We ran band alignment (HSE06, as a correction to r2SCAN+rVV10) on the (10-10) surface of Li2TiF6 in P-31m (against: InP) and found that its barrier for electrons from InP by HSE06 is 0.90 eV, its barrier for holes from InP by HSE06 is 4.57 eV and its limiting barrier from InP by HSE06 is 0.90 eV.